Calculations on intermetallic CaY₄Mg₅ [#123] with DFT (r2SCAN) yield a per-atom electron population of the occupied Y(4d) states of 2.5 and a normalized first moment of the occupied Y 4d projected density of states about E_F of -1.05 eV.
Calculations on the strontium iridium germanide Sr₄IrGe [#15] with DFT (r2SCAN) yield a per-atom electron population of the occupied Ir(5d) states of 8.8, a normalized first moment of the occupied Ir 5d projected density of states about E_F of -1.84 eV, a per-atom electron population of the occupied Ge(4s) states of 1.8, a normalized first moment of the occupied Ge 4s projected density of states about E_F of -7.64 eV, a per-atom electron population of the occupied Ge(4p) states of 4.2 and a normalized first moment of the occupied Ge 4p projected density of states about E_F of -1.28 eV.